First-principles data

When Pt₂InAs(100) (space group Pmn2₁) (slab thickness = 3.7 Å) is calculated with DFT (PBEsol), the mean nearest-neighbor separation is 2.515 Å, the film thickness (nucleus to nucleus) is 2.899 Å and the min. internuclear distance is 2.458 Å.
We ran DFT (PBE) on ferroelectric lithium metatantalate(112̄0) (space group R3c) (slab thickness = 10.3 Å) and found that its electron affinity is 3.26 eV.
We ran DFT (PBE) on oxygen replacing nitrogen (O_N) in TaWCN (space group Pmm2) ((001) biaxial strain ε∥ = -2% (ordered-cell indexing), 25% O) and found that its density of states within about 0.4 eV of the Fermi energy is 0.124 states/eV per atom.
When a neutral indium antisite on the gallium site (In_Ga) in In₂GaP₃ (space group Imm2) (30-atom supercell, referenced to the pure elements) is calculated with PET-OMat-S+D3(BJ) (machine-learned potential), the E_f is 0.44 eV.
We ran DFT (PBEsol) on InGaNSb (space group P3m1) and found that its lattice parameter along the a axis is 3.864 Å, its c-axis length is 6.602 Å, its ρ is 6.231 g/cm3, its mean nearest-neighbor separation is 2.183 Å and its min. internuclear distance is 1.936 Å.
When HfZrMo₂C₄(010) (space group C2/m) (slab thickness = 7.9 Å) is calculated with DFT (PBE), the density of states within about 0.2 eV of the Fermi energy is 0.527 states/eV per atom.
We ran DFT (PBEsol) on the neutral carbon vacancy (V_C) (site 2 of 4) in SnSi₃C₄ (space group P3m1) (32-atom supercell, referenced to the pure elements) and found that its E_f is 0.11 eV.
When Ge₂SnSiO₈ (space group Pm) is calculated with MACE-MPA-0+D3(BJ) (machine-learned potential), the formation enthalpy is -2.09 eV per atom.
We ran PET-OMat-S (machine-learned potential) on antifluorite dimagnesium germanide and found that its formation enthalpy is -0.27 eV per atom. In experiments on it, the formation enthalpy is -115 kJ/mol.
We ran DFT (PBE) on arsenic replacing sulfur (As_S) (next to 6 Sn) in Pb₂Sn₂S₃Se (space group R3m) (sublattice concentration 1/12) and found that its substitution energy E_sub is 1.07 eV.
We ran DFT-LDA on a neutral Li interstitial in In4AlAsP4 (space group Cm) (30-atom cell, from the pure elements) (remark: doubtful: it includes the strain energy of another functional's geometry) and found that its E_f is -0.22 eV.
When indium replacing tin (In_Sn) in ZrSnSe₄ (space group P2/m) ((100) biaxial strain ε = -3% ({0001} in hexagonal indices), substitution fraction 1/4) is calculated with PBE+D3(BJ) (remark: doubtful), the density of states within about 0.4 eV of the Fermi energy is 0.284 states/eV per atom.